Computed values

| Formula | System | Functional | Remark | Result |
|---|---|---|---|---|
| bare Al(111) | ordered monolayer of the amine C10H6F17N (R-NH2 → RNH2*, R = 1H,1H,2H,2H-perfluorodecyl), 2.9 molecules per nm², 1 per cell | BEEF-vdW on rev-vdW-DF2 geometries | this kind of calculation missed its lab check; such changes were mostly too negative; a thicker slab binds a little more weakly | overlayer-induced change in work function ΔW -1.20 eV |
| clean Au(111) single-crystal surface | ordered monolayer of the alkyne C8H6 (R-C≡CH → RCC* + ½ H2, R = phenyl), 4.58 molecules per square nanometre, with 2 in the computational cell | optB88-vdW on rev-vdW-DF2 geometries | this kind of calculation missed its lab check; such changes were mostly too negative; noisy by about 0.05 eV; without the herringbone reconstruction | overlayer-induced change in work function ΔW -2.01 eV |
| bare rutile TiO2(110) | ordered monolayer of the thiol C12H23F3S (R-SH → RS* + H*, R = 12,12,12-trifluorododecyl, H* on a surface anion), 3.92 molecules per nm², 3 per cell | BEEF-vdW on rev-vdW-DF2 geometries | this kind of calculation missed its lab check; sensitive to the slab's thickness; such changes were mostly too negative; not every molecule is bonded to the surface; protons moved, so the layer isn't quite the equation's product | work function shift ΔΦ on coating (vacuum-level step, excluding band bending) 1.36 eV |
| clean Rh(111) single-crystal surface | ordered monolayer of the amine C6H7N (R-NH2 → RNH2*, R = phenyl), 3.22 molecules per square nanometre, with 1 in the computational cell | BEEF-vdW on rev-vdW-DF2 geometries | this kind of calculation missed its lab check; such changes were mostly too negative | overlayer-induced change in work function ΔW -2.03 eV |
| bare Co(0001) | ordered monolayer of the phosphonic acid C11H26NO3P (R-PO(OH)2 → RPO3H* + ½ H2, R = 11-aminoundecyl), 4.76 molecules per nm², 1 per cell | BEEF-vdW on rev-vdW-DF2 geometries | this kind of calculation missed its lab check; such changes were mostly too negative | overlayer-induced change in work function ΔW -1.93 eV |
| clean Ir(111) single-crystal surface | ordered monolayer of the carboxylic acid C13H26O2 (R-COOH → RCOO* + ½ H2, R = dodecyl), 5.24 molecules per square nanometre, with 1 in the computational cell | r²SCAN+rVV10 on rev-vdW-DF2 geometries | this kind of calculation missed its lab check; such changes were mostly too negative | overlayer-induced change in work function ΔW -2.37 eV |
| bare CoSi2(111), ending in a Si-Co-Si trilayer | ordered monolayer of the carboxylic acid C19H38O2 (R-COOH → RCOO* + ½ H2, R = octadecyl), 5.47 molecules per nm², 2 per cell | optB88-vdW on rev-vdW-DF2 geometries | this kind of calculation missed its lab check; such changes were mostly too negative; noisy by about 0.05 eV | overlayer-induced change in work function ΔW -1.65 eV |